| compound | case | method | remark | ¹⁹⁷Au Fermi contact term a_iso [MHz] | b(¹⁹⁷Au) (A∥ = A_iso + 2b) [MHz] |
|---|---|---|---|---|---|
| monoclinic HfO₂ | gold interstitial defect (Auᵢ), charge 0, spin 1/2, about C1 symmetry, nucleus: Au with 3 O at 2.17 to 2.35 Å and 4 Hf at 2.59 to 2.81 Å, part of the defect and with the most spin | DD-PBE0 on HSE06 geometries | transition-metal guests' couplings missed their lab check; this charge is never the stable one | 1602 | 4.20 |